First-principles data

Q: What does DFT-PBEsol give for the point defect V_S[0] (next to 3 Sn) in WSn3S4Se4 (R3m) (48-atom cell, from the pure elements)?
A: The formation energy is -0.1 eV.

Q: What does DFT-HSE06 give for the point defect Pd_i[0] in PtPd3In4 (R3) (32-atom cell, from the pure elements) (remark: doubtful: it includes the strain energy of another functional's geometry)?
A: The formation energy is 2.0 eV.

Task: estimate the DFT-r2SCAN result for the point defect V_S[0] (6-fold site) in a sheet of CaBi2S4 (28-atom cell, from the pure elements).
Answer: formation energy 3.3 eV

Q: What does DFT-PBEsol give for the point defect V_Si[0] in Sr5Si2As (I4/mcm) (32-atom cell, from the pure elements) (remark: doubtful: it relaxed to a cell whose proportions differ from the given one's by over 8%)?
A: The formation energy is 2.1 eV.

Q: What does DFT-r2SCAN give for the point defect Al_i[0] in AlBP2 (Pmn2_1) (32-atom cell, from the pure elements)?
A: The formation energy is 2.0 eV.

Task: estimate the DFT-r2SCAN result for the point defect V_C[0] (site 3 of 3) in Zr2Nb2C3 (R3m) (28-atom cell, from the pure elements).
Answer: formation energy 1.9 eV

Task: estimate the optB88-vdW result for a neutral In-on-Ca antisite in Ca2Au3InAl4 (P-4m2) (30-atom cell, from the pure elements) (remark: doubtful: it includes the strain energy of another functional's geometry).
Answer: formation energy 2.5 eV

Q: What does DFT-PBEsol give for a neutral He interstitial in Yb3Pd4 (R-3) (28-atom cell, Pd-rich) (remark: doubtful)?
A: The formation energy is 2.0 eV.

Task: estimate the DFT-PBEsol result for the point defect Sc_Ir[0] in Sc3IrO7 (C222_1) (44-atom cell, from the pure elements) (remark: not the ground state; doubtful).
Answer: formation energy -5.8 eV

Q: What does DFT (LDA) give for the point defect V_Bi[0] in ScPb2BiO6 (P2_1/c) (40-atom cell, from the pure elements) (remark: doubtful: it includes the strain energy of another functional's geometry)?
A: The formation energy is 5.7 eV.

Task: estimate the DFT-PBEsol result for the point defect Al_In[0] in InAl2BN4 (P-42m) (32-atom cell, from the pure elements).
Answer: formation energy -3.5 eV

Q: What does PET-MAD-S 1.6 (machine-learned potential) give for the point defect C_N[0] (site 3 of 4) in Hf2Zr5C3N4 (Cm) (42-atom cell, from the pure elements)?
A: The formation energy is 1.4 eV.

Q: What does PBEsol+D3 give for the point defect S_Sn[0] (site 3 of 4) in SnSSe (P3m1) (36-atom cell, from the pure elements) (remark: doubtful: it includes the strain energy of another functional's geometry)?
A: The formation energy is 1.6 eV.

Q: What does DFT-PBEsol give for the point defect V_Ga[0] (next to 2 N and 2 P) in Ga3N2P (I-4m2) (30-atom cell, from the pure elements)?
A: The formation energy is 2.0 eV.

Task: estimate the SevenNet-l3i5 (machine-learned potential) result for the point defect Sn_i[0] in SrMg2Ag2Sn2 (R-3m) (28-atom cell, from the pure elements).
Answer: formation energy 1.0 eV

Q: What does DFT-PBEsol give for a neutral O vacancy (site 1 of 2) in ScSi2TaO8 (I-4) (48-atom cell, from the pure elements)?
A: The formation energy is 5.6 eV.

Task: estimate the rev-vdW-DF2 result for the point defect V_Se[0] (site 5 of 7) in ordered Hf0.75Zr0.25Se1.75Te0.25 (P3m1) (36-atom cell, from the pure elements).
Answer: formation energy 3.6 eV

Q: What does DFT-PBEsol give for the point defect V_In[0] (next to 1 In, 2 S and 1 Se) in ordered In0.75Ga0.25Se0.25S0.75 (Pm) (32-atom cell, from the pure elements) (remark: doubtful: it relaxed to a cell whose proportions differ from the given one's by over 8%)?
A: The formation energy is 3.4 eV.

Q: What does DFT-HSE06 give for the point defect V_N[0] (site 1 of 3) in Sr2CaWN4 (Pmn2_1) (32-atom cell, from the pure elements)?
A: The formation energy is 3.0 eV.

Task: estimate the DFT-PBEsol result for the point defect H_i[0] in MgPt2Zn2Ga2 (R-3m) (28-atom cell, from the pure elements).
Answer: formation energy 0.6 eV

Q: What does DFT-HSE06 give for the point defect V_Sc[0] (14-fold site) in Sc4Au3Ge (R-3m) (32-atom cell, from the pure elements) (remark: doubtful: it includes the strain energy of another functional's geometry)?
A: The formation energy is 1.8 eV.

Q: What does DFT-HSE06 give for a neutral Sc-on-In antisite in Sc2InN3 (Pmmm) (48-atom cell, from the pure elements) (remark: doubtful: it includes the strain energy of another functional's geometry)?
A: The formation energy is -4.9 eV.

Q: What does DFT-PBEsol give for the point defect V_Se[0] (site 2 of 2) in ordered Y3GeSe1.5S0.5 (P-1) (36-atom cell, from the pure elements)?
A: The formation energy is 4.2 eV.

Q: What does r²SCAN+rVV10+SOC give for a neutral Zn vacancy (next to 4 Se) in CdZn3S2Se2 (P-4m2) (32-atom cell, from the pure elements) (remark: doubtful: it includes the strain energy of another functional's geometry)?
A: The formation energy is 3.8 eV.

Task: estimate the r²SCAN+D3(BJ)-ATM result for a neutral Mo-on-Ti antisite in TiMoCN (P63mc) (32-atom cell, from the pure elements).
Answer: formation energy 1.1 eV

Q: What does DFT-r2SCAN give for the point defect V_Ti[0] (site 3 of 4) in ZrTi4NbN6 (P3m1) (48-atom cell, from the pure elements) (remark: doubtful: the cells may differ in a second way, such as a distortion that only some of them made, so their differences needn't come from the stated change)?
A: The formation energy is 3.3 eV.

Q: What does PET-OMat-S (machine-learned potential) give for the point defect V_Pt[0] in FePt3 (P6_3/mmc) (24-atom cell, Pt-rich)?
A: The formation energy is 1.3 eV.

Q: What does DFT (LDA) give for a neutral Si vacancy (10-fold site) in Zr4NiSi4 (C2/m) (27-atom cell, from the pure elements) (remark: doubtful: it includes the strain energy of another functional's geometry)?
A: The formation energy is 3.6 eV.

Task: estimate the PET-OMAD-S (machine-learned potential) result for the point defect V_Au[0] (next to 6 Au, 2 Ca and 6 La) in CaLa5Au6 (C2/m) (24-atom cell, from the pure elements).
Answer: formation energy 1.7 eV

Task: estimate the DFT-r2SCAN result for a neutral vanadium-on-lanthanum antisite defect in MgLa2VO6 (R-3) (30-atom cell, from the pure elements).
Answer: formation energy 4.9 eV

Task: estimate the DFT-r2SCAN result for a neutral Te-on-Au antisite in BaLaAuTe3 (Cmcm) (36-atom cell, from the pure elements).
Answer: formation energy 1.6 eV

Q: What does DFT-HSE06 give for the point defect V_Cl[0] (3-fold site) in RbCa2Cl5 (Immm) (32-atom cell, from the pure elements)?
A: The formation energy is 4.6 eV.